Calculated properties

Compound, Symmetry, Case, Method, Distance from Al to O (the 3 nearest O) [Å], Stretching force constant between Al and O (the 3 nearest O) [eV/Å²], Distance from Al to O (the 4th to 5th nearest O) [Å], Stretching force constant between Al and O (the 4th to 5th nearest O) [eV/Å²]
ZnInGaO4, R3m, "substitutional Al impurity at the Ga site, ordered approximant, zero net defect charge", HSE06, 1.85, 6.7, 1.91, 3.6